Calculated properties

[MACE-MPA-0 (machine-learned potential)] LiSbS [P21/m] (remark: without LO-TO splitting): top zone-centre optical mode = 342 cm-1
[HSE06] Hg3LaSi [Fmm2]: volume = 23.5 A^3/atom
[PET-MAD-S 1.6 (machine-learned potential)] Cl6CsGaInK [R3]: G_VRH = 5.80 GPa, Young's modulus (Voigt–Reuss–Hill average) = 15.70 GPa, C11 = 24.62 GPa, C12 = 13.57 GPa, C13 = 14.40 GPa, C33 = 28.42 GPa
[PBEsol] BeHgS4Zn2 [R3m] (remark: without LO-TO splitting): top zone-centre optical mode = 599 cm-1